First-principles data

[r2SCAN+rVV10] LiBa2GaSe4 (P21/m): Ba 5p electron count per atom (filled states) = 6.0, occupied Ba 5p band center relative to the valence band maximum = -12.51 eV, Ga 4s electron count per atom (filled states) = 1.0, occupied Ga 4s band center relative to the valence band maximum = -7.29 eV, Ga 4p electron count per atom (filled states) = 1.8, Se 4p electron count per atom (filled states) = 5.1
[r2SCAN+rVV10] FrRbAg2Po2 (P-3m1): Rb 4p electron count per atom (filled states) = 6.0, occupied Rb 4p band center relative to the valence band maximum = -11.56 eV, Ag 4d electron count per atom (filled states) = 9.9, occupied Ag 4d band center relative to the valence band maximum = -4.24 eV, Po 6p electron count per atom (filled states) = 5.0, occupied Po 6p band center relative to the valence band maximum = -1.98 eV